Calculated properties

formula  space group  method  net magnetic moment [μB/atom]
ScGa  Cmmm, no. 65  DFT (r2SCAN)  0.00
CuTc2O8  P-1, no. 2  r2SCAN+rVV10  0.00